First-principles data

Compound  System  Method  Remark  Result
bulk SnO2 (P42/mnm) in which Sb substitutes for 6.25 mol% of the Sn (dopant density 1.7×10²¹ cm⁻³)  neutral dopants arranged periodically, fixed undoped r2SCAN cell, without spin-orbit interaction  TASK on r2SCAN geometries  the same calculation in HSE06 missed its lab check  c-axis electron conductivity mass of the pristine host under equivalent rigid-band n-type doping 0.406 m_e; optical mass tensor component normal to c for undoped host bands rigidly filled to the same electron density 0.490 m_e
Cl-covered Si(100)-p(2×1) with all dimers doubly occupied (one Cl per dimer Si)  Cl atom (bonded to Al; one of 3 alike) of intact adsorbed AlCl3, θ = 0.85 nm⁻²  r2SCAN+rVV10  -  chlorine–aluminum bond length 2.08 Å; vertical distance above the highest heavy atom of the adsorbate-free surface 2.4 Å